Computed values

Q: What does r2SCAN give for non-crystalline Si15As7Se78 (at.%) (remark: a learned potential made the glass)?
A: The static dielectric constant is 6.65.

Task: estimate the r2SCAN+rVV10 result for non-crystalline Ta2O5–Y2O3 (58 mol% Ta2O5, 42 mol% Y2O3) (remark: a learned potential made the glass).
Answer: density 7.015 g/cm³, Young's modulus 99.0 GPa, mean coordination of the cations 6.26, mean bond length 2.135 Å and formation energy -3.39 eV/atom

Task: estimate the r2SCAN result for a-Fe77B23 (at.%) (remark: a learned potential made the glass).
Answer: density 7.304 g/cm³, mean coordination 12.1, mean bond length 2.453 Å and formation energy 0.0160 eV/atom

Q: What does HSE06 give for non-crystalline SiO2–MgO–Ta2O5 (60.7 mol% SiO2, 34.6 mol% MgO, 4.7 mol% Ta2O5) (remark: a learned potential made the glass)?
A: The calculated gap with tail states is 5.06 eV.

Task: estimate the r2SCAN with HSE06's shift result for non-crystalline Ge37Te24Se39 (at.%) (remark: a learned potential made the glass; this method failed a lab check: Tauc gap, between like materials).
Answer: calculated Tauc gap 0.890 eV

Task: estimate the r2SCAN with HSE06's shift result for amorphous Al63Y20Hf17 oxide (remark: a learned potential made the glass).
Answer: calculated Tauc gap 5.82 eV and refractive index at 633 nm 1.823

Task: estimate the r2SCAN with HSE06's shift result for non-crystalline SiO2–CaO–P2O5 (57.5 mol% SiO2, 32 mol% CaO, 10.5 mol% P2O5) (remark: a learned potential made the glass).
Answer: calculated Tauc gap 7.02 eV and refractive index at 633 nm 1.575

Q: What does r2SCAN with HSE06's shift give for amorphous Si45Al40Ti15 oxide (remark: a learned potential made the glass)?
A: The calculated Tauc gap is 4.60 eV and the refractive index at 633 nm is 1.635.

Task: estimate the r2SCAN result for non-crystalline Al2O3–SrO–TiO2–HfO2 (26.6 mol% Al2O3, 43 mol% SrO, 20.3 mol% TiO2, 10.1 mol% HfO2) (remark: a learned potential made the glass).
Answer: static dielectric constant 12.6

Task: estimate the r2SCAN with HSE06's shift result for non-crystalline HfO2–In2O3–SnO2–Ga2O3 (37.9 mol% HfO2, 17 mol% In2O3, 31.4 mol% SnO2, 13.7 mol% Ga2O3) (remark: a learned potential made the glass).
Answer: refractive index at 633 nm 2.034

Task: estimate the r2SCAN+rVV10 result for non-crystalline Ge7Si21Te72 (at.%) (remark: a learned potential made the glass).
Answer: density 4.750 g/cm³, Young's modulus 17.5 GPa, mean coordination 2.61, mean bond length 2.598 Å and formation energy 0.0355 eV/atom

Task: estimate the r2SCAN result for non-crystalline Ta2O5–SiO2–HfO2 (28.2 mol% Ta2O5, 47.4 mol% SiO2, 24.4 mol% HfO2) (remark: a learned potential made the glass).
Answer: static dielectric constant 10.4

Q: What does r2SCAN with HSE06's shift give for non-crystalline Ge20Te67Se13 (at.%) (remark: a learned potential made the glass)?
A: The refractive index at 1550 nm is 4.190.

Task: estimate the r2SCAN result for amorphous Zn46Ga23In17W14 oxide (remark: a learned potential made the glass).
Answer: static dielectric constant 13.8

Q: What does r2SCAN give for non-crystalline SiO2–Al2O3–SrO–Y2O3 (51.9 mol% SiO2, 21.5 mol% Al2O3, 21.5 mol% SrO, 5.1 mol% Y2O3) (remark: a learned potential made the glass)?
A: The formation energy is -3.159 eV/atom.

Q: What does r2SCAN with HSE06's shift give for non-crystalline HfO0.82N0.79 (remark: a learned potential made the glass)?
A: The calculated Tauc gap is 3.26 eV and the refractive index at 633 nm is 2.487.

Task: estimate the r2SCAN+rVV10 result for non-crystalline Ge8Te75S17 (at.%) (remark: a learned potential made the glass).
Answer: density 5.120 g/cm³, Young's modulus 18.0 GPa, mean coordination 2.34, mean bond length 2.666 Å and formation energy 0.0394 eV/atom

Task: estimate the r2SCAN result for non-crystalline Hf0.64Si0.27Zr0.09O1.83N0.12 (remark: a learned potential made the glass).
Answer: static dielectric constant 13.5

Task: estimate the r2SCAN+rVV10 result for non-crystalline Al0.44Hf0.24Si0.21Y0.11O1.39N0.23 (remark: a learned potential made the glass).
Answer: density 5.074 g/cm³, Young's modulus 141 GPa, mean coordination of the cations 5.04, mean bond length 1.962 Å and formation energy -3.06 eV/atom

Q: What does r2SCAN with HSE06's shift give for amorphous Hf78Si17Zr5 oxide (remark: a learned potential made the glass)?
A: The calculated Tauc gap is 5.56 eV and the refractive index at 633 nm is 1.993.

Q: What does r2SCAN with HSE06's shift give for non-crystalline In12Sb28Te60 (at.%) (remark: a learned potential made the glass)?
A: The refractive index at 1550 nm is 4.666.

Task: estimate the r2SCAN+rVV10 result for amorphous In54Zn29W11Sn6 oxide (remark: a learned potential made the glass).
Answer: density 6.635 g/cm³, Young's modulus 97.1 GPa, mean coordination of the cations 5.22, mean bond length 2.079 Å and formation energy -1.81 eV/atom

Task: estimate the r2SCAN result for non-crystalline In2O3–Al2O3–ZnO (46.7 mol% In2O3, 20 mol% Al2O3, 33.3 mol% ZnO) (remark: a learned potential made the glass).
Answer: static dielectric constant 13.6

Task: estimate the a learned potential result for non-crystalline Ga9Ge38Te19.6Se33.4 (at.%).
Answer: density 4.928 g/cm³, number density 34.80 atoms/nm³ and mean coordination 3.078

Task: estimate the r2SCAN+rVV10 result for non-crystalline B58C8H9Si25 (mass density 1.777 g cm⁻³) (remark: a learned potential made the glass).
Answer: Young's modulus 111 GPa, mean coordination 4.92, mean bond length 1.899 Å, formation energy 0.307 eV/atom and pressure -4.0 GPa

Q: What does r2SCAN give for non-crystalline SiO2–Al2O3–ZrO2 (82 mol% SiO2, 9.3 mol% Al2O3, 8.7 mol% ZrO2) (remark: a learned potential made the glass)?
A: The static dielectric constant is 5.04.

Task: estimate the r2SCAN with HSE06's shift result for non-crystalline Ge46Te14S40 (at.%) (remark: a learned potential made the glass).
Answer: refractive index at 1550 nm 3.506

Task: estimate the r2SCAN result for non-crystalline HfO2–TiO2–Nb2O5 (69.1 mol% HfO2, 27.8 mol% TiO2, 3.1 mol% Nb2O5) (remark: a learned potential made the glass).
Answer: static dielectric constant 22.0

Task: estimate the r2SCAN+rVV10 result for non-crystalline Si0.78Al0.22O0.45N0.96 (remark: a learned potential made the glass).
Answer: density 2.929 g/cm³, Young's modulus 202 GPa, mean coordination of the cations 4.05, mean bond length 1.749 Å and formation energy -1.65 eV/atom

Task: estimate the r2SCAN result for amorphous Hf30Te70 oxide (remark: a learned potential made the glass).
Answer: static dielectric constant 17.1

Task: estimate the r2SCAN with HSE06's shift result for non-crystalline Al2O3–ZnO–SiO2–GeO2 (20.5 mol% Al2O3, 34.9 mol% ZnO, 24.1 mol% SiO2, 20.5 mol% GeO2) (remark: a learned potential made the glass).
Answer: calculated Tauc gap 4.36 eV and refractive index at 633 nm 1.705

Task: estimate the r2SCAN+rVV10 result for amorphous Ge48Te29Se23 (remark: a learned potential made the glass).
Answer: density 5.225 g/cm³, Young's modulus 29.6 GPa, mean coordination 2.95, mean bond length 2.629 Å and formation energy -0.0225 eV/atom